DFT results

* In-Ga-Zn oxide (amorphous, 3:1:2 metal atomic ratio), In atom (with a share of the trapped electrons; neighbours O at 2.12, 2.23, 2.33, 2.47 and 2.53 Å; nearest metal In at 3.02 Å; 4.18 Å from the defect) at interstitial H (charge -1; as a hydroxyl; nearest metals Zn at 2.4 Å, Zn at 2.5 Å, Ga at 2.9 Å, Ga at 3.2 Å and In at 3.3 Å): DFT (r2SCAN) (remark: such values missed their lab check, which had only other elements; a learned potential made the glass; it may ionize in a larger cell; metals trap two of the electrons, and in HSE06 such forms are almost never as stable as charge +1; includes a lasting rearrangement of the glass) ¹¹⁵In NMR quadrupolar coupling parameter C_Q -354 MHz, asymmetry parameter of the nuclear quadrupole interaction 0.48
* Rh(C2H4)2(acac) adsorbed on Rh(111) precovered with 1.3 acac per nm², 1.57 nm² cell, acac: acetylacetonate: rev-vdW-DF2 (remark: this method missed its lab check on clean surfaces; it may split as it lands) change in adsorbate binding energy from the clean surface (positive = weakened, negative = strengthened) 0.16 eV
* bilayer with ZrSe₂ below and ZrSSe above, AbC AcB stacking, ZrSSe layered S-Zr-Se from the bottom, sites labeled bottom to top, uppercase for anions and lowercase for cations, strained to the same lattice parameter: HSE06-D3(BJ) on r2SCAN+rVV10 geometries (remark: not checked against measurements) electrostatic potential step Δφ across the slab (vacuum above minus below) -45.9 mV
* PbZrO3 (Pbam), As on O's site, on the 4e site with 2 Zr + 2 Pb neighbours at a mean 2.33 Å, in the growth that favours it most, with chemical potentials relative to the elements of -0.07 eV for As and -2.35 eV for O: r2SCAN with HSE06 band edges (remark: not checked against measurements) formation energy in the +6 charge state with the Fermi level at the valence band maximum -6.28 eV, formation energy in the +5 charge state with the Fermi level at the valence band maximum -5.58 eV, formation energy in the +4 charge state with the Fermi level at the valence band maximum -3.70 eV, formation energy in the +2 charge state with the Fermi level at the valence band maximum 0.52 eV, formation energy in the +1 charge state with the Fermi level at the valence band maximum 2.65 eV, formation energy in the 0 charge state with the Fermi level at the valence band maximum 5.09 eV
* the aqueous conversion of [Cr(C2H4NO2)(OH)(H2O)3]⁺ (octahedral, quartet, ligand bound by 1 amine N and 1 carboxyl O) to [Cr(C2H5NO2)(OH)2(H2O)3]⁺ (octahedral, quartet, ligand bound by 1 carboxyl O, protonated at amine N), balanced by liquid water; ligand, in any protonation state: glycinate: r2SCAN-D4/SMD//B3LYP-D4 with no outer waters (remark: not checked against measurements) standard Gibbs energy difference (products − reactants) at 25 °C 21.7 kJ/mol
* a-InGaO (In:Ga = 2:1), O atom (bonded to 3 In and 1 Ga; 3.58 Å from the defect) at interstitial H (charge +1; as a hydroxyl; nearest metals Ga at 2.2 Å, Ga at 2.5 Å, In at 2.7 Å, In at 2.8 Å and Ga at 2.8 Å): DFT (r2SCAN) (remark: not checked against measurements; a learned potential made the glass; without the cell's charged background, about 0.2 eV higher per unit of positive charge; with the core hole its sign may differ) O 1s XPS binding energy shift (initial-state approximation) referenced to the mean of all O sites in the defect-free film 0.30 eV, initial-state contribution to the O 1s binding energy shift, referenced to the same atom with no defect present 0.19 eV
* the first intermediate in the aqueous cleavage of the Si-Si bond of Si(OH)3-SiF3 (a cluster model of silicon) by OH⁻, 3 further explicit waters, etchant at 1 mol/L, associative path; at this point: adduct: ωB97M-V/SMD//B3LYP-D4 Wiberg bond index of the Si–Si bond to the leaving group 0.69, q_IAO(central Si) 1.55 e, IAO partial charge of the leaving silicon atom 1.45 e
* disilicon dinitride oxide (Cmc2₁, #36), B-B pair (BSi–BSi), charge -1, spin 1/2, about C1 symmetry, nucleus: B with 1 O at 1.46 Å and 3 N at 1.55 to 1.68 Å, part of the defect, 1.68 Å from the atom with the most spin: r2SCAN on HSE06 geometries (remark: in a test radical the isotropic part was over 25% off the all-electron value) isotropic component of the boron-11 hyperfine interaction -17.1 MHz, dipolar hyperfine coupling T of ¹¹B (A∥ = a_iso + 2T) 1.75 MHz
* amorphous Al₂O₃ on an amorphous InGaZnO₄ substrate, In atom (bonded to 4 O at 2.11 to 2.19 Å and 1 S at 2.57 Å; bonded to the added S; 0.8 Å into the amorphous Al2O3 from the interface) at an O vacancy with added S (charge +2; 1.6 Å into the amorphous InGaZnO4 from the interface) in a stack: hybrid DFT (HSE06) (remark: one small model of the interface) ground-state IAO charge of In 1.21 e
* interstitial H near the interface of GeO2 on Ge(110), 4.8 Å into the amorphous GeO2 from interface 2, bonded to 1 O at charge +1, bonded to 1 O at charge -1: hybrid DFT (HSE06) (remark: one site in one model; one charge is only metastable; the H stays a proton, with its electrons on the stack's own atoms; its depth differs with its charge; this method missed its lab check; includes rebonding) 1D configuration coordinate offset ΔQ, charge states +1/0 11.4 amu^½ Å
* 1T-hafnium disulphide, B incorporated on the S sublattice (BS): r2SCAN+rVV10 number of unpaired electrons in the +5 charge state 0.0, number of unpaired electrons in the +3 charge state 0.0, number of unpaired electrons in the +1 charge state 0.0, number of unpaired electrons in the -2 charge state 1, number of unpaired electrons in the -3 charge state 0.0, B local moment for q = -2 (PAW sphere) 0.27 μ_B
* bixbyite indium(III) oxide (Ia3̄, #206), N incorporated on the O sublattice (NO), charge +2, spin 1/2, about C1 symmetry, nucleus: O with 1 N at 1.39 Å and 2 In at 2.21 to 2.48 Å, 1.39 Å from the atom with the most spin: DD-PBE0 on HSE06 geometries ¹⁷O Fermi contact term -25.3 MHz, anisotropic ¹⁷O hyperfine coupling constant b (A∥ = a + 2b) -46.7 MHz, ¹⁷O quadrupole coupling constant -10.8 MHz, N↑ − N↓ in the atom's Voronoi cell 0.256 electrons